DFT results

- In₃AsSe₃ (Amm2): r2SCANh ΔEf -0.6 eV per atom
- BaMg₃Ge₂ (P4/nmm): r2SCAN ΔEf -0.5 eV per atom